## LaTeO4F in C2/m
HISS results
computed smallest direct gap: 6.173 eV

## Rb2In2As2O in C2/m, (010) surface, 10.7 Å film
r2SCAN meta-GGA results
computed smallest direct gap: 0.988 eV

## HfS6Zr2 in P-31m, No. 162, 2D slab, 3 ML
HSE06+D3 results
computed smallest direct gap: 2.436 eV

## BiInSe3 in Pnma, No. 62
HSE06 hybrid DFT results
computed smallest direct gap: 2.119 eV

## AlGaIn3Sb5(100) surface in Imm2, No. 44, 9.0 Å slab
HISS results
computed smallest direct gap: 1.362 eV

## Cd2CsKSb2(11-20) surface in P-3m1, No. 164, 7.2 Å slab
HSE06 hybrid DFT results
computed smallest direct gap: 1.060 eV

## CdKNaS4Sn in I-4, No. 82
HSE06 hybrid DFT results
computed smallest direct gap: 3.068 eV
hole effective mass (harmonic mean over directions): 0.961 m_0

## Mg2Cd3S4Te in R3m, (11-20) surface, 6.3 Å film
r2SCAN meta-GGA results
computed smallest direct gap: 2.259 eV

## KRbSe5 in Cm, No. 8
r2SCAN+D3(BJ) results
computed smallest direct gap: 1.352 eV

## ordered Sr0.5Ca0.5Te2(100) surface in P4/nbm, No. 125, 10.3 Å slab
HSE06 hybrid DFT results
computed smallest direct gap: 1.902 eV

## Cl6Cs2HgPd in I4/mmm, No. 139
HSE03 results
computed smallest direct gap: 2.767 eV

## ClHLi2(11-20) surface in R-3m, No. 166, 11.6 Å slab
DFT-LDA results
computed smallest direct gap: 3.477 eV